crystal, symmetry, theory, result
CdZn2SeTeS, Cm, PET-OMat-S (machine-learned potential), cell volume per atom 26.3 Å³/atom
Ru4RhAl5, P4/m, PET-OMAD-S (machine-learned potential), stiffness matrix element C44 121.3 GPa; Poisson's ratio (Hill) 0.280; polycrystalline P-wave velocity 6.473 km/s; S-wave velocity of the polycrystalline material 3.576 km/s; elastic Debye temperature θ_D 502.9 K